formula & system & theory & remark & result \\
\hline
an O vacancy with added N near the interface of amorphous Al2O3 on SnO(001) & 2.7 Å into the SnO from interface 1 & HISS & one site in one model; includes a wider rearrangement of the stack; a lower state of another sort isn't counted; not checked against measurements & binding energy with respect to free atomic nitrogen (positive if favorable) for a Fermi level at the SnO valence band edge 2.88 eV; nitrogen binding energy referenced to the isolated atom (Fermi energy at the center of the SnO bandgap, positive if favorable) 3.49 eV; binding energy with respect to free atomic nitrogen for a Fermi level at the SnO conduction-band edge (positive means favourable) 4.09 eV \\
oxygen vacancy with incorporated nitrogen near the interface between amorphous HfO$_2$ and the amorphous SiO$_2$ beneath it & 2.0 Å into the amorphous HfO2 from interface 1 & HISS & one site in one model; a nearby site is lower; a lower state of another sort isn't counted; not checked against measurements & E$_b$(N) at constant q = +1 (vs. free N atom, E$_b$ > 0 means bound) 3.90 eV \\
oxygen vacancy with incorporated nitrogen near the interface between amorphous Al$_2$O$_3$ and the amorphous InGaZnO$_4$ beneath it & 5.1 Å into the amorphous Al2O3 from interface 2 & HSE06 hybrid DFT & one site in one model; includes a wider rearrangement of the stack; a lower structure may be missing; the defect moves or rebonds away from this site; an unsure charge correction; not checked against measurements & energy gain on capture of a free N atom (positive if bound), Fermi level at the a-InGaZnO$_4$ valence band maximum 7.77 eV; energy gain on capture of a free N atom (positive if bound), Fermi level at the centre of the a-InGaZnO$_4$ gap 3.83 eV \\